First-principles data

Crystal  System  Functional  Remark  Quadrupole coupling C_Q of ¹⁷O [MHz]
underdense amorphous InGaZnO₄ of density 5.24 g/cm³  O atom (bonded to 3 In and 1 Zn; 3.11 Å from the defect) at an O vacancy holding two H (charge 0; as two H on metals; the missing O was bonded to 2 Ga and 1 Zn; nearest metals Ga at 1.9 Å, Zn at 2.1 Å, Ga at 2.2 Å, In at 3.4 Å and Ga at 3.7 Å)  HSE06 on r2SCAN geometries  such values missed their lab check; a learned potential made the glass  3.79